According to r²SCAN, RuB [P-6m2] has a reflectance (450 nm) of 42 %, a reflectance (550 nm) of 44 %, a reflectance (633 nm) of 48 % and a reflectance (650 nm) of 48 %.

According to r²SCAN, Ba2Pt4GaSn3 [P-4m2] has a reflectance (450 nm) of 43 %, a reflectance (550 nm) of 62 %, a reflectance (633 nm) of 66 % and a reflectance (650 nm) of 66 %.

According to r²SCAN, Y3Pd4Zn4 [Immm] has a reflectance (450 nm) of 49 %, a reflectance (550 nm) of 62 %, a reflectance (633 nm) of 67 % and a reflectance (650 nm) of 68 %.

According to r²SCAN, Ca2NiSi2 [C2/m] has a reflectance (450 nm) of 42 %, a reflectance (550 nm) of 49 %, a reflectance (633 nm) of 44 % and a reflectance (650 nm) of 43 %.

According to r²SCAN, Mn2NiAl [F-43m, No. 216] has a reflectance (450 nm) of 46 %, a reflectance (550 nm) of 44 %, a reflectance (633 nm) of 44 % and a reflectance (650 nm) of 44 %.

At the r²SCAN level, ScNi4Au [F-43m] shows a reflectance (450 nm) of 53 %, a reflectance (550 nm) of 62 %, a reflectance (633 nm) of 69 % and a reflectance (650 nm) of 69 %.

According to r²SCAN, Ca2MgCu [Cmcm, No. 63] has a reflectance (450 nm) of 60 %, a reflectance (550 nm) of 65 %, a reflectance (633 nm) of 66 % and a reflectance (650 nm) of 66 %.

According to r²SCAN, Ba2Pd3Sn4Bi [P-4m2] has a reflectance (450 nm) of 46 %, a reflectance (550 nm) of 52 %, a reflectance (633 nm) of 55 % and a reflectance (650 nm) of 56 %.

According to r²SCAN, LaIrGa [P-62m, No. 189] has a reflectance (450 nm) of 53 %, a reflectance (550 nm) of 49 %, a reflectance (633 nm) of 54 % and a reflectance (650 nm) of 55 %.

According to r²SCAN, MnIrZnGa [F-43m] has a reflectance (450 nm) of 39 %, a reflectance (550 nm) of 44 %, a reflectance (633 nm) of 46 % and a reflectance (650 nm) of 46 %.

According to r²SCAN, Y2PdAs2 [P6_3mc, No. 186] has a reflectance (450 nm) of 40 %, a reflectance (550 nm) of 41 %, a reflectance (633 nm) of 49 % and a reflectance (650 nm) of 50 %.

At the r²SCAN level, La2Pd2Ga3 [C2/m, No. 12] shows a reflectance (450 nm) of 53 %, a reflectance (550 nm) of 57 %, a reflectance (633 nm) of 60 % and a reflectance (650 nm) of 61 %.

At the r²SCAN level, ScMgNi2 [P4/mmm] shows a reflectance (450 nm) of 41 %, a reflectance (550 nm) of 41 %, a reflectance (633 nm) of 54 % and a reflectance (650 nm) of 56 %.

At the r²SCAN+rVV10 level, Y6BiAs2Te3 [C2/m, No. 12] shows a reflectance (450 nm) of 32 %, a reflectance (550 nm) of 27 %, a reflectance (633 nm) of 26 % and a reflectance (650 nm) of 26 %.

According to r²SCAN, CaAgAl4 [Cmcm, No. 63] has a reflectance (450 nm) of 68 %, a reflectance (550 nm) of 68 %, a reflectance (633 nm) of 67 % and a reflectance (650 nm) of 66 %.

According to r²SCAN, Ca7Mg3 [C2/m, No. 12] has a reflectance (450 nm) of 60 %, a reflectance (550 nm) of 72 %, a reflectance (633 nm) of 75 % and a reflectance (650 nm) of 75 %.